[r2SCAN+rVV10] monoclinic La5Bi2Sb2 [C2/m, #12]: formation energy = -1.15 eV/atom
[r2SCAN meta-GGA] hexagonal BaAu4Zn6 [P-6m2, #187], (10-12) facet: surface energy = 0.86 J/m2
[r2SCAN+rVV10] K2PtC2 [P-3m1]: density = 4.26 g/cm³, energy above competing phases = -35 meV/atom, cohesive energy = 4.82 eV/atom
[r2SCAN, against HSE06's band edges] monoclinic dibismuth trimolybdenum dodecaoxide [P21/c, #14], Ag_{Bi} center: defect's acceptor level, above the valence-band top = 0.71 eV, defect's deepest level, from the nearer band edge = 1.07 eV
[r2SCAN+U] Ni2Te3O8 [C2/c], (111) surface: adsorption energy of H on an anion = 0.48 eV
[r2SCAN meta-GGA] rhombohedral BOYS [R-3, #148], H_{i} center: binding energy of one added H atom = -2.69 eV, volume that one added H atom takes up = 6.1 Å³, change of the cell's net moment with one H atom added = 1 μB
[r2SCAN meta-GGA] monoclinic Fe2AsS3 [Pm, #6]: largest atomic moment = 1.00 μB, magnetisation = 0.00 T, size of the spin polarisation at Fermi level = 0.00 %, lead of parallel spins over the best other order = -6 meV per magnetic atom
[the study of doping limits (r2SCAN+rVV10, against HSE06's band edges)] tetragonal MgIn2SnAs4 [I-42m, #121]: n-type doping limit below the conduction-band bottom = -0.186 eV, p-type doping limit above the valence-band top = 0.55 eV
[r2SCAN meta-GGA] tetragonal Mg2GeN2 [P42/mbc, #135], (100) facet: work function = 4.19 eV
[G0W0 with spin-orbit coupling] tetragonal ordered Ta0.5Nb0.5O2 [I41/a, #88]: computed band gap = 1.15 eV
[r2SCAN+rVV10] Ag2CdGeSe4 [I-4]: volume = 26.0 Å³/atom
[r2SCANh] tetragonal ScIn23Al8P32 [P-42m, #111]: volume = 24.2 Å³/atom
[r2SCAN meta-GGA] tetragonal Mo5Ge3 [I4/mcm, #140]: elongation of the equilibrium shape = 1.02, flatness of the equilibrium shape = 1, share of the equilibrium shape on its main form of face = 27 %, mean surface energy of the equilibrium shape = 1.81 J/m², formation energy of a 5 nm particle = 0.107 eV per atom, sphericity of the equilibrium shape = 0.96
[r2SCAN meta-GGA] hexagonal V2AlN [P63/mmc, #194], (10-12) facet: surface energy = 2.08 J/m2
[r2SCAN+rVV10, against HSE06's band edges] monoclinic Sb2F7 [P21/m, #11], H_{i} center: defect's deepest level, from the nearer band edge = 2.33 eV, defect's donor level, below the conduction-band bottom = 2.33 eV, defect's acceptor level, above the valence-band top = 3.02 eV, formation energy of interstitial H⁺ at the valence-band top = -2.20 eV
[r2SCAN meta-GGA] rhombohedral ordered Hf0.5Ti0.5N [R-3m, #166]: elongation of the equilibrium shape = 1, flatness of the equilibrium shape = 1.01, share of the equilibrium shape on its main form of face = 100 %, mean surface energy of the equilibrium shape = 1.557 J/m², formation energy of a 5 nm particle = -1.736 eV per atom, sphericity of the equilibrium shape = 0.81
[r2SCAN meta-GGA] monoclinic MgSi [P21/m, #11], (012) facet: surface energy = 0.74 J/m2
[r2SCAN meta-GGA] trigonal Ti3MoGa2 [P-3m1, #164], (01-12) facet: surface energy = 2.20 J/m2
[r2SCAN meta-GGA] cubic Ba4Zr3TiO12 [Im-3m, #229]: net magnetic moment = 0.00 μB/atom
[r2SCAN+rVV10] YAlSe3 [P21/c]: bulk modulus = 43 GPa
[HSE06 hybrid DFT] hexagonal Ga4SiC4 [P63mc, #186]: computed band gap = 1.67 eV
[r2SCAN meta-GGA] tetragonal Mg2HgZn2Se5 [I-4m2, #119], (001) facet: ionization energy = 6.12 eV
[r2SCAN meta-GGA] hexagonal GdNiIn [P-62m, #189], (11-21) facet: adsorption energy of H by r2SCAN = -0.85 eV, adsorption energy of O by r2SCAN = -2.10 eV, adsorption energy of H less that of O by r2SCAN = 1.25 eV
[r2SCAN meta-GGA] Tb3InC [Pm-3m], (111) surface: surface energy = 1.55 J/m2